{"compound": "Rh4Co", "space_group": "I4/m", "method": "r2SCAN meta-GGA", "density of states within about 0.2 eV of the Fermi energy [states/eV per atom]": 1.226, "DOS spin polarization near E_F [%]": -1.13, "largest atomic spin magnetic moment [Bohr magnetons]": 2.240}
{"compound": "barium nickel platinum phosphide Ba4NiPt7P12", "space_group": "#2", "method": "HSE06 hybrid DFT", "remark": "doubtful: the k-points may have missed a band edge, or a crossing of bands", "theoretical E_g [eV]": 0.48}
{"compound": "La-Ir-Zn compound LaIrZn11", "space_group": "#2", "system": "neutral oxygen interstitial (O_i), 26-atom cell", "method": "r2SCAN meta-GGA", "max. displacement of host atoms [angstrom]": 0.176}
{"compound": "vanadium gallium oxide VGa2O4", "space_group": "#74", "system": "molybdenum substitutional on vanadium (Mo_V), 1 in 4", "method": "HSE06 hybrid DFT", "density of states within about 0.4 eV of the Fermi energy [states/eV per atom]": 0.052, "net μ_spin per cell [Bohr magnetons]": 0.026, "largest atomic spin magnetic moment [Bohr magnetons]": 2.345}